AlGeTe (space group R3̄m) | r²SCAN0 | calculated minimum direct energy gap: 1.927 eV
CsKNaSb (space group P3̄m1) | r²SCAN+D3(BJ) | calculated minimum direct energy gap: 0.845 eV